CsCl-type NiAl(110) / C11b WSi2(110) junction, bottom layer named first, 8:5 surface-cell coincidence, residual strain ≤ 1.6%, close-packed rows at 24° to those of the preceding crystal by r2SCAN meta-GGA (remark: an idealized interface) → bottom NiAl net charge per area (Bader partitioning) 1.7 e/nm², net charge per unit area of the upper WSi₂ from Bader analysis -1.7 e/nm²
CsCl-type NiAl(110) / CsCl-type RhAl(110) junction, ordered bottom → top, strained ≤2%, close-packed directions in parallel by r2SCAN meta-GGA (remark: an idealized interface) → bottom NiAl net charge per area (Bader partitioning) 1.8 e/nm², net charge per unit area of the upper RhAl from Bader analysis -1.8 e/nm²
the CsCl-type NiAl(110) / Si-terminated fluorite NiSi2(111) junction, listed from the bottom up, matched at 12:11 surface cells, strained by up to 1.8%, each crystal's close-packed rows turned from the last one's by 6° by r2SCAN meta-GGA (remark: an idealized interface) → bottom NiAl net charge per area (Bader partitioning) 2.5 e/nm², net charge per unit area of the upper NiSi₂ from Bader analysis -2.5 e/nm²